Calculations on gaseous Ga(OEt)2 (name: diethoxogallium) with B2GP-PLYP-D3(BJ)//ωB97X-D3(BJ) (remark: not checked against measurements) yield a first vertical ionization energy of 8.00 eV, an adiabatic IP of 6.97 eV, a VEA of 1.53 eV, an EA (adiabatic) of 2.20 eV and a vertical electron detachment energy of the anion of 2.68 eV.
With PBE0-D3(BJ)//ωB97X-D3(BJ), we obtain for gaseous Ru(OH) (name: hydroxoruthenium) (remark: not checked against measurements) a first vertical ionization energy of 7.73 eV and an adiabatic IP of 7.62 eV.
With PBE0-D3(BJ)//ωB97X-D3(BJ), we obtain for gaseous BaF2 (name: barium difluoride) (remark: not checked against measurements) a first vertical ionization energy of 10.60 eV, an adiabatic IP of 9.98 eV, a VEA of 0.56 eV, an EA (adiabatic) of 0.60 eV and a vertical electron detachment energy of the anion of 0.67 eV.
With CCSD(T)//ωB97X-D3(BJ), we obtain for gaseous CoF4 (name: cobalt tetrafluoride) (remark: not checked against measurements) a first vertical ionization energy of 14.87 eV.
With B2GP-PLYP-D3(BJ)//ωB97X-D3(BJ), we obtain for gaseous InMe(Me-amd) (name: (N,N'-dimethylacetamidinato)(methyl)indium) (remark: not checked against measurements) a first vertical ionization energy of 6.43 eV, an adiabatic IP of 5.36 eV, a VEA of 0.65 eV, an EA (adiabatic) of 1.21 eV and a vertical electron detachment energy of the anion of 1.55 eV.
Calculations on gaseous SiCl2(NMe3) (name: dichloro(trimethylamine)silicon) with r2SCAN-D4//ωB97X-D3(BJ) (remark: not checked against measurements) yield a first vertical ionization energy of 7.87 eV, an adiabatic IP of 7.07 eV, an adiabatic electron affinity (anion is a weakly bound complex of fragments) of 0.26 eV and a vertical photodetachment energy of the anion (loosely associated fragments) of 2.98 eV.
With B2GP-PLYP-D3(BJ)//ωB97X-D3(BJ), we obtain for gaseous Ni(CO)3(PMe3) (name: tricarbonyl(trimethylphosphine)nickel) (remark: not checked against measurements; the double hybrid and the other functionals disagree) a first vertical ionization energy of 9.55 eV and an adiabatic IP of 9.21 eV.
Calculations on gaseous Si(CF3)4 (name: tetrakis(trifluoromethyl)silane) with PBE0-D3(BJ)//ωB97X-D3(BJ) (remark: not checked against measurements) yield a first vertical ionization energy of 12.38 eV and a vertical electron detachment energy of the anion of 3.31 eV.
Calculations on gaseous TaHF (name: fluorohydridotantalum) with r2SCAN-D4//ωB97X-D3(BJ) (remark: not checked against measurements; a ground state's spin is unsure) yield a first vertical ionization energy of 7.91 eV, an adiabatic IP of 7.56 eV, a VEA of 0.88 eV and an EA (adiabatic) of 0.87 eV.
With PBE0-D3(BJ)//ωB97X-D3(BJ), we obtain for gaseous AuCl(CO) (name: carbonylchlorogold) (remark: not checked against measurements) a first vertical ionization energy of 10.39 eV, an adiabatic IP of 10.36 eV, a VEA of 0.59 eV, an EA (adiabatic) of 0.90 eV and a vertical electron detachment energy of the anion of 1.96 eV.
Calculations on gaseous Ge(SH)4 (name: tetrakis(sulfanyl)germane) with r2SCAN-D4//ωB97X-D3(BJ) (remark: not checked against measurements) yield a first vertical ionization energy of 8.83 eV, an adiabatic IP of 8.76 eV, an EA (adiabatic) of 1.23 eV and a vertical electron detachment energy of the anion of 2.50 eV.
Calculations on gaseous TiF4(PH3) (name: tetrafluoro(phosphine)titanium) with ωB97M-V//ωB97X-D3(BJ) (remark: not checked against measurements) yield a first vertical ionization energy of 11.37 eV, an adiabatic ionisation potential (AIP) for forming the cation as weakly bound fragments of 9.65 eV, a VEA of 0.62 eV, an adiabatic electron affinity (anion is a weakly bound complex of fragments) of 1.75 eV and a vertical photodetachment energy of the anion (loosely associated fragments) of 2.93 eV.
Calculations on gaseous LaS (name: lanthanum monosulfide) with B2GP-PLYP-D3(BJ)//ωB97X-D3(BJ) (remark: not checked against measurements) yield a first vertical ionization energy of 5.62 eV, an adiabatic IP of 5.59 eV, a VEA of 1.23 eV, an EA (adiabatic) of 1.27 eV and a vertical electron detachment energy of the anion of 1.28 eV.
With B2GP-PLYP-D3(BJ)//ωB97X-D3(BJ), we obtain for gaseous GeCl4(NHMe2) (name: tetrachloro(dimethylamine)germanium) (remark: not checked against measurements) a first vertical ionization energy of 10.47 eV, an adiabatic ionisation potential (AIP) for forming the cation as weakly bound fragments of 8.15 eV, a VEA of 0.58 eV, an EA (adiabatic) of 1.84 eV and a vertical electron detachment energy of the anion of 3.01 eV.
With B2GP-PLYP-D3(BJ)//ωB97X-D3(BJ), we obtain for gaseous Mo(OH)4 (name: tetrahydroxomolybdenum) (remark: not checked against measurements) a first vertical ionization energy of 7.76 eV and an adiabatic IP of 6.95 eV.
With ωB97M-V//ωB97X-D3(BJ), we obtain for gaseous Mo(CO)5(PF3) (name: pentacarbonyl(trifluorophosphine)molybdenum) (remark: not checked against measurements; far from the other functionals) a first vertical ionization energy of 8.47 eV and an adiabatic IP of 8.05 eV.
With PBE0-D3(BJ)//ωB97X-D3(BJ), we obtain for gaseous BBr2I (name: dibromoiodoborane) a first vertical ionization energy of 9.58 eV and an adiabatic IP of 9.52 eV.
Calculations on gaseous MoOF3 (name: trifluorooxomolybdenum) with B2GP-PLYP-D3(BJ)//ωB97X-D3(BJ) (remark: not checked against measurements) yield a first vertical ionization energy of 9.46 eV, an adiabatic IP of 8.94 eV, a VEA of 1.26 eV, an EA (adiabatic) of 2.20 eV and a vertical electron detachment energy of the anion of 2.89 eV.
Calculations on gaseous CuCl(CO) (name: carbonylchlorocopper) with B2GP-PLYP-D3(BJ)//ωB97X-D3(BJ) (remark: not checked against measurements) yield a first vertical ionization energy of 10.21 eV, an adiabatic IP of 10.18 eV, a VEA of 0.30 eV, an EA (adiabatic) of 0.54 eV and a vertical electron detachment energy of the anion of 0.97 eV.
Calculations on gaseous BFCl2 (name: dichlorofluoroborane) with CCSD(T)//ωB97X-D3(BJ) yield a first vertical ionization energy of 12.26 eV and an adiabatic IP of 11.85 eV.
With PBE0-D3(BJ)//ωB97X-D3(BJ), we obtain for gaseous triazole (name: 1,2,4-triazole) a first vertical ionization energy of 10.29 eV and an adiabatic IP of 9.83 eV.
Calculations on gaseous Zr(MeCp)2 (name: bis(methylcyclopentadienyl)zirconium) with B2GP-PLYP-D3(BJ)//ωB97X-D3(BJ) (remark: not checked against measurements) yield a first vertical ionization energy of 5.10 eV, an adiabatic IP of 4.99 eV, a VEA of 0.26 eV, an EA (adiabatic) of 0.36 eV and a vertical electron detachment energy of the anion of 0.31 eV.
With r2SCAN-D4//ωB97X-D3(BJ), we obtain for gaseous SiMe2(nBu) (name: butyldimethylsilicon) (remark: not checked against measurements) a first vertical ionization energy of 7.08 eV, an adiabatic IP of 5.81 eV, a VEA of 0.14 eV and a vertical electron detachment energy of the anion of 1.32 eV.
With B2GP-PLYP-D3(BJ)//ωB97X-D3(BJ), we obtain for gaseous AsH(SiH3) (name: hydrido(silyl)arsenic) (remark: not checked against measurements) a first vertical ionization energy of 9.01 eV, an AIE (cation rearranges) of 8.02 eV, a VEA of 1.52 eV, an EA (adiabatic) of 1.66 eV and a vertical electron detachment energy of the anion of 1.79 eV.